Compound	Symmetry	Functional	Average distance from the In site to its 8 nearest neighbors [Å]
monoclinic InAgTeSe	P2/m	r2SCAN meta-GGA	3.069